compound	case	method	remark	vertical level above valence band of Si0.25Ge0.75 (charge +1 to 0) [eV]	relaxation energy after the vertical transition (charge +1 to 0) [eV]	vertical level above valence band of Si0.25Ge0.75 (charge 0 to +1) [eV]	relaxation energy after the vertical transition (charge 0 to +1) [eV]	mass-weighted displacement ΔQ between the charge states (+1/0) [amu^½ Å]
interstitial H near the interface of SiO2 on relaxed Si0.25Ge0.75(001)	8.6 Å into the Si0.25Ge0.75 from interface 1, bonded to 1 Ge + 1 Si at charge +1, bonded to 1 Si at charge -1	HSE06	one site in one model; a metastable level; this method missed its lab check	0.67	0.07	0.52	0.08	1.6